Relaxed structures from a DFT study of Zr on Hf's site next to interstitial Li in HfO2 (P21/c)

They can include metastable forms, forms that only their symmetry keeps from distorting, and reference structures, such as a clean host or a free molecule. Many lattices were held, and may come from another functional. Learned potentials proposed many of the starting structures, and made any amorphous part.

A supercell with the defect (47 Hf, 1 Li, 96 O and 1 Zr atoms, charge +1), relaxed in r2SCAN:
145
Lattice="-4.2489 10.3633 -5.2169 4.2489 10.3633 5.2169 11.0918 -5.1816 -5.2374" pbc="T T T"
Zr 7.733 5.389 -8.939
O 6.145 6.516 -7.922
O 6.648 3.836 -7.731
O 6.656 9.014 -7.714
O 8.476 0.864 -7.036
O 3.354 6.043 -7.024
O 8.466 6.064 -7.001
O 8.492 11.213 -7.032
Hf 5.068 4.946 -6.755
Hf 5.084 10.148 -6.756
Hf 7.292 2.367 -6.32
Hf 2.188 7.557 -6.317
Hf 7.176 7.551 -6.25
O 9.025 8.579 -6.094
O 9.029 -1.726 -6.04
O 3.905 3.44 -6.045
O 9.019 3.445 -6.033
O 3.915 8.634 -6.034
O -1.206 8.652 -6.022
O 10.838 6.428 -5.358
O 0.635 11.64 -5.358
O 10.86 -3.921 -5.343
O 10.851 1.248 -5.34
O 5.728 1.25 -5.35
O 0.615 6.442 -5.337
O 5.683 6.416 -5.311
O 5.732 11.611 -5.338
O 10.852 11.623 -5.347
O 6.224 3.919 -5.13
O 1.105 9.125 -5.113
O 6.21 9.097 -5.102
O 8.043 1.718 -4.421
O 2.909 6.923 -4.409
O 8.018 6.912 -4.408
O -2.143 12.129 -4.358
O 2.916 12.104 -4.42
O 8.042 12.085 -4.424
Hf -0.333 13.223 -4.28
Hf 4.65 2.802 -4.15
Hf 9.758 7.976 -4.15
Hf 9.762 -2.378 -4.143
Hf 9.769 2.79 -4.136
Hf -0.455 7.986 -4.137
Hf 4.618 7.997 -4.119
Hf 4.655 13.172 -4.142
Hf 9.762 13.166 -4.149
Hf 6.869 0.208 -3.72
Hf 11.999 0.196 -3.705
Hf 1.75 5.396 -3.705
Hf 6.87 5.379 -3.699
Hf 11.985 5.396 -3.715
Hf 1.743 10.593 -3.697
Hf 6.864 10.585 -3.7
Hf 11.986 10.579 -3.714
Hf 6.867 15.76 -3.71
O 8.589 9.495 -3.457
O 8.595 -0.871 -3.432
O 3.487 4.332 -3.449
O 8.597 4.313 -3.437
O -1.634 9.488 -3.395
O 3.455 9.517 -3.426
O 3.49 14.691 -3.437
O 8.589 14.675 -3.434
O 5.309 1.332 -2.741
O 10.429 1.319 -2.734
O 0.186 6.52 -2.718
O 5.302 6.526 -2.726
O 10.41 6.513 -2.744
O 5.286 11.701 -2.726
O 10.412 11.692 -2.741
O 0.104 11.758 -2.723
O 5.3 16.884 -2.734
O 5.796 -1.334 -2.512
O 0.682 3.848 -2.492
O 5.796 3.843 -2.533
O 10.907 3.84 -2.515
O 0.679 9.039 -2.493
O 5.768 9.038 -2.501
O 10.903 9.022 -2.527
O 0.71 14.226 -2.538
O 5.791 14.21 -2.507
Li -1.68 12.682 -2.336
O 2.503 0.878 -1.788
O 7.623 0.859 -1.821
O 7.605 6.036 -1.802
O 12.727 6.048 -1.823
O 2.509 6.059 -1.819
O 2.466 11.235 -1.812
O 7.607 11.226 -1.817
O 2.51 16.427 -1.813
Hf 4.243 5.006 -1.571
Hf 4.222 -0.217 -1.541
Hf -0.895 4.966 -1.518
Hf 9.342 4.969 -1.538
Hf -0.884 10.092 -1.494
Hf 9.336 10.147 -1.55
Hf 4.209 10.156 -1.522
Hf 4.228 15.333 -1.533
Hf -0.867 15.352 -1.524
Hf 1.324 2.385 -1.078
Hf 6.476 2.375 -1.135
Hf 11.553 2.371 -1.101
Hf 1.328 7.543 -1.084
Hf 6.443 7.568 -1.097
Hf 11.554 7.557 -1.107
Hf 6.427 12.734 -1.095
Hf 1.331 12.755 -1.087
Hf 1.33 17.926 -1.087
O 8.185 3.442 -0.838
O 3.059 3.489 -0.843
O 13.272 3.453 -0.83
O 3.037 8.647 -0.807
O 8.165 8.643 -0.83
O 3.044 13.83 -0.814
O 9.984 6.441 -0.129
O 4.869 6.455 -0.117
O 4.853 11.622 -0.114
O 5.421 3.974 0.041
O 0.252 3.919 0.122
O 10.477 3.923 0.097
O 0.247 9.091 0.118
O 5.357 9.117 0.105
O 10.479 9.107 0.087
O 0.226 14.292 0.094
O 5.355 14.289 0.106
O 0.239 19.463 0.103
O 2.088 6.868 0.802
O 7.187 6.929 0.797
O 12.298 6.9 0.79
O 2.061 12.092 0.803
O 7.172 12.088 0.802
O 2.072 17.269 0.805
Hf 3.794 7.99 1.08
Hf 8.912 7.995 1.071
Hf 3.789 13.171 1.088
Hf 6.031 5.425 1.514
Hf 6.002 10.582 1.522
O 2.618 4.221 1.835
O 2.611 9.492 1.799
O 7.728 9.501 1.794
O 2.614 14.677 1.801
O 4.432 6.513 2.498
O 4.436 11.702 2.504
O 4.928 9.029 2.715
Hf 3.355 10.144 3.691
